First-principles data

Compound & Space group & System & Method & Remark & Result \\
\hline
TeSe2O6 & P21/c & - & r2SCAN meta-GGA & - & hole effective mass (harmonic mean over directions) 0.477 m0; median photon energy hν for optical transitions 5.942 eV \\
Be1 Cd2 Se1 Te2 & I-4m2 & - & r2SCAN+D3(BJ) & - & effective mass of electrons 0.14 m0 \\
La3Ru2Sn7 & P2/m & Al substituting for Sn (site 2 of 4), 1 in 14 & HSE06 hybrid DFT & - & substitution energy E_sub 0.3 eV \\
In3 O2 Sr7 & P2/m & bismuth incorporated on the indium sublattice (Bi_In) (next to 2 In and 10 Sr), 1 in every 6 substituted & r2SCAN+SOC & - & density of states N(E) averaged over approximately EF ± 0.4 eV 0.385 states/eV per atom \\
C7 Mo5 W2 & P-6m2 & - & DFT (PBEsol) & - & bulk modulus B 384 GPa \\
InAlGaBP4 & Pm & - & GLLB-SC & - & computed electronic band gap 1.1 eV \\
F6 Sr1 Zn2 & P-31m & (11-20) surface, 8.0 Å thick layer & HISS & - & computed electronic band gap 7.6 eV \\
Au6 Cr1 In1 & P4/mmm & cobalt incorporated on the chromium sublattice (Co_Cr), 1 in every 4 substituted & r2SCAN meta-GGA & not the ground state; doubtful & density of states N(E) averaged over approximately EF ± 0.4 eV 0.356 states/eV per atom; spin polarization near the Fermi level 5.46 % \\
Nb6WPd & I4/mmm & - & r2SCAN+SOC & - & density of states N(E) averaged over approximately EF ± 0.4 eV 0.810 states/eV per atom \\
Pd2Au2Ag3 & C2/m & (110) surface, 3.7 Å film & optB88-vdW & - & computed electronic band gap 0.0 eV \\
Bi3SbS3Te3 & Cm & P substituting for S (next to 3 Bi), 1 in 9 & rev-vdW-DF2 & doubtful & total spin moment ms of the cell 0.001 μ_B; largest local spin magnetic moment μ_spin 0.000 μ_B \\
I2 O7 Ti1 & Cmc21 & neutral iodine vacancy (V_I), cell size N_atoms = 40 & r2SCAN meta-GGA & - & mean outward relaxation of the nearest neighbours around the defect -0.743 angstrom; maximum host-atom displacement 2.041 angstrom \\
Na2Ba2UO2S4 & P-1 & Cd substituting for Na, 25% Cd & HSE06 hybrid DFT & - & computed ε(lowest unoccupied) − ε(highest occupied) 1.920 eV; total spin moment ms of the cell 1 μ_B; largest local spin magnetic moment μ_spin 1.081 μ_B \\
Al9 Ca2 La1 & R-3m & strontium incorporated on the lanthanum sublattice (Sr_La), 1 in every 4 substituted & DFT (PBEsol) & - & substitution energy E_sub 0.8 eV \\
C4 O1 Ti5 & Immm & - & DFT (PBEsol) & - & density of states N(E) averaged over approximately EF ± 0.2 eV 0.265 states/eV per atom; Voigt–Reuss–Hill shear modulus 189.5 GPa; VRH-averaged elastic modulus E 457.2 GPa; Poisson's ratio νH in the Hill approximation 0.206; longitudinal wave speed cL in a polycrystal 9.997 km/s; polycrystalline shear wave velocity 6.082 km/s \\
Ba1 F4 Mg1 & - & (010) thin film, around 7 Å in thickness & DFT (PBEsol) & - & computed electronic band gap 6.7 eV \\
Cd1 Hg1 Mg2 Te4 & P3m1 & (11-20) surface, 9.2 Å thick layer & SOGGA & doubtful: it includes the strain energy of another functional's geometry & E_surf 0.3 J m-2 \\
Sb2 Se5 Sn1 & P1 & neutral selenium vacancy (V_Se) (site 1 of 5), relative to the pure elements, supercell of 32 atoms & rVV10 & - & formation energy 1.1 eV \\
B2 Ir2 La1 N1 & I4/mmm & sulfur incorporated on the nitrogen sublattice (S_N), 1 in every 5 substituted & r2SCAN+D3(BJ)+SOC & - & substitution energy E_sub 0.7 eV \\
RuTlTeO6 & P312 & - & r2SCAN meta-GGA & doubtful: it includes the strain energy of another functional's geometry & formation energy from the elements -1.1 eV/atom \\
Li2Ta3N5 & C2/m & (110) surface, 7.7 Å film & r2SCAN+D3(BJ) & doubtful: the gap is so narrow that the bands may be crossed or inverted & computed min. direct gap 0.306 eV \\
Ag5 Br2 F3 & C2/m & - & DFT (PBEsol) & - & Voigt–Reuss–Hill shear modulus 4.57 GPa; VRH-averaged elastic modulus E 13.32 GPa; Poisson's ratio νH in the Hill approximation 0.458; longitudinal wave speed cL in a polycrystal 2.853 km/s; polycrystalline shear wave velocity 0.797 km/s; Debye temperature (elastic) 104.4 K \\
Al1 S3 Y4 & Cmmm & - & HISS & - & density of states N(E) averaged over approximately EF ± 0.4 eV 0.283 states/eV per atom \\
Ga7 Te10 & R32 & chromium incorporated on the tellurium sublattice (Cr_Te) (site 5 of 5), 1 in every 20 substituted & r2SCAN meta-GGA & - & total spin moment ms of the cell 4 μ_B; largest local spin magnetic moment μ_spin 4.028 μ_B \\